Y2Pd(100) surface (space group No. 62), half a plane of Y termination above Y by r²SCAN → E_vac − E_F 2.75 eV
TbAl4(011) surface (space group No. 74), Tb termination above Al by r²SCAN → E_vac − E_F 2.72 eV
low-temperature monoclinic BaBiO3(001) surface (space group No. 14), O termination above 2 Ba by r²SCAN → E_vac − E_F 2.54 eV
MgVRhIr(001) surface (space group No. 99), Mg termination above Rh by r²SCAN → E_vac − E_F 3.49 eV
V12PtAl3 (space group Pmmm), (010) surface, ending in 2 V over V4PtAl by r²SCAN → E_vac − E_F 3.74 eV
YSc4Zn5 (space group P4/mmm), (001) surface, ending in Zn over Sc by r²SCAN → E_vac − E_F 4.30 eV
Sr2CaAg2Al7(10-11) surface (space group No. 166), Ca termination above Al by r²SCAN → E_vac − E_F 2.62 eV
Sc6RhTe2(11-20) surface (space group No. 189), 2 Sc termination above RhTe2 by r²SCAN → E_vac − E_F 3.00 eV
Sc2Rh5P2(100) surface (space group No. 123), Rh3P2 termination above Sc2Rh2 by r²SCAN → E_vac − E_F 4.99 eV
GdCuAs2(001) surface (space group No. 129), half a plane of As termination above Gd by r²SCAN → E_vac − E_F 5.11 eV
Ca11Bi10 (space group I4/mmm), (001) surface, ending in Bi over 4 Ca by r2SCAN+rVV10 → E_vac − E_F 3.54 eV
Ti5FeSb2(100) surface (space group No. 140), Ti termination above Sb by r²SCAN → E_vac − E_F 4.02 eV